formula, symmetry, system, theory, result
BaSrMgWO6, "F-43m, No. 216", -, HSE, calculated minimum direct band gap 4.40 eV
Mg3Mo2O9, "P21/m, No. 11", -, DD-RSH-CAM with spin-orbit coupling, calculated Eg^dir − Eg (DD-RSH-CAM) 0.03 eV
LiTaWO6, "R3, No. 146", -, r2SCAN+rVV10, crystal density 7.55 g cm⁻³; energy above the convex hull of competing phases 32 meV per atom; crystal binding energy relative to isolated atoms 6.61 eV atom⁻¹
Ti2Ge(101) slab, "I4/mcm, No. 140", -, RPBE, "RPBE E_ads(H2O, molecular) -0.76 eV"
BaSrCaIn6O12, "P-6, No. 174", -, r²SCAN, crystal density 6.75 g cm⁻³; energy above the convex hull of competing phases 12 meV per atom; crystal binding energy relative to isolated atoms 4.81 eV atom⁻¹
Th3IrTe2, "C2/m, No. 12", -, r2SCAN+rVV10, shear modulus 36 GPa; E-modulus 91 GPa
Sr2LaGaO5, "Ima2, No. 46", -, an estimate of Ce³⁺'s light (r2SCAN+U ΔSCF and a learned potential's force constants), Ce(III) luminescence Stokes shift (est.) 0.35 eV; predicted full width at half maximum of each of the two Ce³⁺ emission sub-bands at 300 K 240 meV
CaCu5-type LaCu5, P6/mmm, (10-10) surface, r²SCAN, ΔE_ads of undissociated H2O at the r²SCAN level -0.89 eV
Bi4As3Se, Pm, (011) surface, r2SCAN+rVV10, specific surface energy 0.44 J/m2
Hf5TaN6, C2/m, -, r²SCAN, elongation of the equilibrium morphology 1.01; flatness of the crystal's equilibrium form 1; mean specific surface energy of the Wulff polyhedron 1.567 J/m2; energy of formation of a 5 nm nanocrystal -1.571 eV atom⁻¹
Ti4Ga2AlGe5(001) slab, "I-4m2, No. 119", -, GGA-PBEsol, specific surface energy 1.58 J/m2
Ga8Sn, "I4/mmm, No. 139", -, GGA-PBEsol, volume 18.9 A^3/atom
PaSbO5(010) slab, "C2/c, No. 15", -, r²SCAN, specific surface energy 0.97 J/m2
MgTeO4, P21/c, -, r2SCAN+rVV10, mean specific surface energy of the Wulff polyhedron 1.50 J/m2; percentage of total facet area from the dominant form in the equilibrium morphology 35 %; flatness of the crystal's equilibrium form 1.02; elongation of the equilibrium morphology 1.41; sphericity Ψ of the equilibrium particle shape 0.92; energy of formation of a 5 nm nanocrystal -1.708 eV atom⁻¹
CaNdTe2, "P4/nmm, No. 129", -, r²SCAN, bulk modulus 50 GPa
ZnTi4N3, "P63/mcm, No. 193", -, r²SCAN, E_form -1.55 eV atom⁻¹
SnSb3, "R3m, No. 160", -, r2SCAN+rVV10, volume 29.6 A^3/atom
YAgBi2, P4/nmm, (001) surface, r2SCAN+rVV10, specific surface energy 0.76 J/m2
V2SiO5, P-1, "neutral O vacancy, O-rich", r²SCAN, defect formation enthalpy ΔHf 5.42 eV
Ti5VC3, "C2/m, No. 12", -, r²SCAN, bulk modulus 154 GPa
La5Al2(011) slab, "Ibam, No. 72", -, r²SCAN, specific surface energy 0.85 J/m2
Co3Al2B2, "Cmmm, No. 65", no spin, r²SCAN, E_form -0.32 eV atom⁻¹
monoclinic NaSbS2, C2/c, (001) surface, r²SCAN, specific surface energy 0.23 J/m2
SrIrGa3, Cmcm, -, r²SCAN, crystal density 8.12 g cm⁻³; energy above the convex hull of competing phases 22 meV per atom; crystal binding energy relative to isolated atoms 4.07 eV atom⁻¹; total density of states (TDOS) at EF 0.44 per eV per atom